glassy InGaZnO4, In atom (neighbours O at 2.14, 2.17, 2.18, 2.22, 2.28 and 2.36 Å; nearest metal Zn at 3.12 Å; 5.7 Å from the defect) at an O vacancy (charge +1; the missing O was bonded to 3 In and 1 Ga; nearest metals In at 2.0 Å, In at 2.1 Å, In at 2.4 Å, Ga at 2.4 Å and Ga at 2.9 Å) | DFT (r2SCAN) (remark: a learned potential made the glass; this form is never the stable one in HSE06) | s-channel spin population in the atom's projector augmented-wave sphere: 0.003 electrons | p component of the local spin magnetization in the PAW sphere: 0.002 electrons | d spin density integrated over the atom's PAW sphere: 0.001 electrons